{"compound": "junction between InGaAs (75% In) and In0.5Ga0.5As0.875P0.125, strained to In0.5Al0.5As (001)", "method": "HSE06+SOC", "CBO (In0.5Ga0.5As0.875P0.125 relative to In0.75Ga0.25As) [eV]": 0.208, "VBO (In0.75Ga0.25As relative to In0.5Ga0.5As0.875P0.125) [eV]": 0.104, "computed Eg(In0.75Ga0.25As) [eV]": 0.450, "computed Eg(In0.5Ga0.5As0.875P0.125) [eV]": 0.762}
{"compound": "potassium hexafluoroniobate", "space_group": "P42/mcm", "system": "start: r²SCAN, carriers: electrons", "method": "G0W0@r2SCAN, with spin-orbit coupling where it matters, averaged at 300 K, over all directions", "remark": "or more", "average electron effective mass (G0W0) [m_e]": 50}
{"compound": "Na(110) (Im-3m)/Sr3SnO(110) (Pm-3m) stack", "method": "r2SCAN+rVV10", "interface separation energy [J/m²]": 0.584, "shortest interfacial contact distance [Å]": 2.48, "work function of Na minus that of Sr3SnO [eV]": 1.05}
{"compound": "NbSb2(10-1) (C2/m)/Cr2AlC(0001) (P63/mmc) stack", "method": "r2SCAN+rVV10", "interface separation energy [J/m²]": 2.76, "shortest interfacial contact distance [Å]": 2.47, "work function of NbSb2 minus that of Cr2AlC [eV]": 0.185}
{"compound": "NbB(010) (Cmcm)/Bi2O2Se(103) (I4/mmm) stack", "method": "r2SCAN+rVV10", "remark": "this method failed a lab check: work of separation", "interface separation energy [J/m²]": 2.87}
{"compound": "P4/nmm SnO(001) on P-4m2 InGaSb2(100) [zincblende (110)]", "method": "r2SCAN+rVV10 with HSE06 band edges", "VBO (SnO relative to InGaSb2) [eV]": 0.0528, "CBO (SnO relative to InGaSb2) [eV]": 0.182}
{"compound": "CoAl(110)/Al2O3(11−20) (corundum type)", "method": "r2SCAN+rVV10", "remark": "this method failed a lab check: a work of adhesion's change between two substrates", "work of interfacial separation per unit area [J/m²]": 1.29, "work of adhesion (limited to the metal's work of cohesion) [J/m²]": 1.29, "contact angle (CA) [°]": 121}
{"compound": "Im-3m Na(100) on P4/nmm NdOCl(001)", "method": "r2SCAN+rVV10 with HSE06 band edges", "remark": "this method failed a lab check: a barrier's change between two metals on one substrate; 4f levels left out", "n-SBH [eV]": 0.620, "p-SBH [eV]": 5.32}
{"compound": "Fm-3m BaO(100) on R-3c Ba3W2O9(01-12)", "method": "r2SCAN+rVV10", "interface separation energy [J/m²]": 0.551, "shortest interfacial contact distance [Å]": 2.54, "interface dipole potential step ΔV [eV]": -0.923}
{"compound": "TiAl(101) (P4/mmm)/ZrO2(110) (Pca21) stack, fit 2", "method": "r2SCAN+rVV10", "remark": "this method failed a lab check: work of separation", "interface separation energy [J/m²]": 1.96}
{"compound": "Mg(0001) (P63/mmc)/ZrSiS(001) (P4/nmm) stack", "method": "r2SCAN+rVV10", "interface separation energy [J/m²]": 0.762, "shortest interfacial contact distance [Å]": 2.45, "work function of Mg minus that of ZrSiS [eV]": -0.951}
{"compound": "LaZn5(0001) (P6/mmm)/W(110) (Im-3m) stack", "method": "r2SCAN+rVV10", "interface separation energy [J/m²]": 3.87, "shortest interfacial contact distance [Å]": 2.57, "work function of LaZn5 minus that of W [eV]": -0.158}
{"compound": "Ti5Si3(0001) (P63/mcm)/HfO2(101) (P42/nmc)", "method": "r2SCAN+rVV10 with HSE06 band edges", "remark": "this method failed a lab check: a barrier's change between two metals on one substrate", "n-SBH [eV]": 1.42, "p-SBH [eV]": 4.88}
{"compound": "SiO2(001) (P41212)/InSe(0001) (R3m)", "method": "r2SCAN+rVV10 with HSE06 band edges", "VBO (SiO2 relative to InSe) [eV]": -3.22, "CBO (SiO2 relative to InSe) [eV]": 3.22}
{"compound": "PtP2(110) (Pa-3)/AlInN2(100) (Pmc21) [wurtzite (11-20)] stack", "method": "r2SCAN+rVV10", "interface separation energy [J/m²]": 1.97, "shortest interfacial contact distance [Å]": 1.62, "interface dipole potential step ΔV [eV]": 0.920}
{"compound": "P31c Si3N4(10-10) on P21/c Sr2B2O5(001)", "method": "r2SCAN+rVV10 with HSE06 band edges", "VBO (Si3N4 relative to Sr2B2O5) [eV]": 0.588, "CBO (Si3N4 relative to Sr2B2O5) [eV]": 0.564}
{"compound": "NbTe2(20-1) (C2/m)/K2Se(111) (Fm-3m) stack", "method": "r2SCAN+rVV10", "shortest interfacial contact distance [Å]": 3.42, "interface dipole potential step ΔV [eV]": 1.64}
{"compound": "RbIO3(11-20) (R3m)/Sr2Ta2O7(010) (Cmcm)", "method": "r2SCAN+rVV10 with HSE06 band edges", "VBO (RbIO3 relative to Sr2Ta2O7) [eV]": 1.01, "CBO (RbIO3 relative to Sr2Ta2O7) [eV]": 0.245}
{"compound": "Ama2 Sr2SnS4(100) on Pn-3m Cu2O(110)", "method": "r2SCAN+rVV10", "interface separation energy [J/m²]": 1.07, "shortest interfacial contact distance [Å]": 2.14, "interface dipole potential step ΔV [eV]": -2.46}
{"compound": "Pnma Sb2Se3(101) on P63/mmc MnTe(10-10)", "method": "r2SCAN+rVV10 with HSE06 band edges", "VBO (Sb2Se3 relative to MnTe) [eV]": -0.642, "CBO (Sb2Se3 relative to MnTe) [eV]": -0.367}
{"compound": "Ir(100) (Fm-3m)/MgO(100) (Fm-3m) stack", "method": "r2SCAN+rVV10", "shortest interfacial contact distance [Å]": 2.23, "interface dipole potential step ΔV [eV]": 2.18}
{"compound": "TaN(10-11) (P-6m2)/AgInS2(110) (I-42d)", "method": "r2SCAN+rVV10 with HSE06 band edges", "remark": "this method failed a lab check: a barrier's change between two metals on one substrate", "n-SBH [eV]": -0.0817, "p-SBH [eV]": 1.54}
{"compound": "NbRh3(110) (Pm-3m)/BN(0001) (P63/mmc)", "method": "r2SCAN+rVV10 with HSE06 band edges", "remark": "this method failed a lab check: a barrier's change between two metals on one substrate", "n-SBH [eV]": 2.22, "p-SBH [eV]": 3.29}
{"compound": "Pm-3m YMg(100) on Pnnm RuP2(101)", "method": "r2SCAN+rVV10 with HSE06 band edges", "remark": "this method failed a lab check: a barrier's change between two metals on one substrate", "n-SBH [eV]": 0.551, "p-SBH [eV]": 0.495}